Simulation summary

| Compound | System | Method | Remark | Vertical level above valence band of Al0.25Ga0.75N (charge +3 to +2) [eV] | Relaxation energy after the vertical transition (charge +3 to +2) [eV] | Vertical level above valence band of Al0.25Ga0.75N (charge +2 to +3) [eV] | Relaxation energy after the vertical transition (charge +2 to +3) [eV] | Mass-weighted displacement ΔQ between the charge states (+3/+2) [amu^½ Å] |
|---|---|---|---|---|---|---|---|---|
| Al vacancy near the SiO2/polar-Al0.25Ga0.75N interfaces | 3.9-Å depth in Al0.25Ga0.75N relative to interface 2, (000-1) (N-polar) Al0.25Ga0.75N face adjoining SiO2, bonded to 4 N atoms | HSE06 | one site in one model; a metastable level; the defect moves or rebonds away from this site; not converged with the cell's size; this method missed its lab check; includes rebonding | 2.28 | 1.06 | 0.03 | 1.19 | 4.4 |